monoclinic hafnium oxide (space group P2_1/c, No. 14), substitutional C impurity at the Hf site, charge -4, C relaxed off the site, like an interstitial beside a vacancy
functional: HSE06 hybrid DFT
distance from C to Hf (the 2nd nearest Hf among the neighbors of C and of its starting site): 2.21 Å
stretching force constant between C and Hf (the 2nd nearest Hf among the neighbors of C and of its starting site): 10.1 eV/Å²
distance from C to O (the 3rd nearest O among the neighbors of C and of its starting site): 2.93 Å
stretching force constant between C and O (the 3rd nearest O among the neighbors of C and of its starting site): 1.8 eV/Å²
distance from C to O (the 4th nearest O among the neighbors of C and of its starting site): 3.19 Å
stretching force constant between C and O (the 4th nearest O among the neighbors of C and of its starting site): -0.7 eV/Å²